First-principles data

crystal & symmetry & case & theory & work function [eV] \\
\hline
HfTiS2Se2 & P2/m & 2D sheet, 2-layer & DFT-LDA & 5.80 \\
BaSrMg2Bi4 & I4mm & (100) slab, slab thickness = 11.6 Å & SOGGA & 3.63 \\